We ran DFT-r2SCAN on Ba2CaMg9 (R-3m) and found that its Vzz at the Ba nucleus is -3.51 ×10²¹ V/m², its barium electric field gradient (EFG) asymmetry parameter is 0.00, its magnitude of e²qQ/h at the Ba site is 20.0 MHz, its maximum barium nuclear quadrupole resonance (NQR) frequency is 10.0 MHz, its Vzz at the Ca nucleus is 0.70 ×10²¹ V/m² and its calcium electric field gradient (EFG) asymmetry parameter is 0.00.
When CoBO3 (#167) is calculated with r2SCAN+U, the bulk modulus K is 241 GPa.